Calculated properties

## gaseous Ir(iPr-amd)(C2H4), name: (N,N'-diisopropylacetamidinato)(ethylene)iridium
G0W0@ωB97X-D3(BJ)//ωB97X-D3(BJ) results
remark: not checked against measurements
negative of the energy of occupied level 25 relative to vacuum, counted from the highest, degenerate levels grouped: 23.5 eV
negative of the energy of occupied level 26 relative to vacuum, counted from the highest, degenerate levels grouped: 25.0 eV
negative of the energy of occupied level 27 relative to vacuum, counted from the highest, degenerate levels grouped: 26.9 eV
negative of the energy of occupied level 28 relative to vacuum, counted from the highest, degenerate levels grouped: 29.3 eV

## gaseous Co(tmeda), name: (tetramethylethylenediamine)cobalt
G0W0@ωB97X-D3(BJ)//ωB97X-D3(BJ) results
remark: not checked against measurements; a ground state's spin is unsure
negative of the energy of occupied level 25 relative to vacuum, counted from the highest, degenerate levels grouped: 20.6 eV
negative of the energy of occupied level 26 relative to vacuum, counted from the highest, degenerate levels grouped: 22.1 eV
negative of the energy of occupied level 27 relative to vacuum, counted from the highest, degenerate levels grouped: 23.3 eV
negative of the energy of occupied level 28 relative to vacuum, counted from the highest, degenerate levels grouped: 24.6 eV
negative of the energy of occupied level 29 relative to vacuum, counted from the highest, degenerate levels grouped: 28.8 eV
negative of the energy of occupied level 30 relative to vacuum, counted from the highest, degenerate levels grouped: 29.4 eV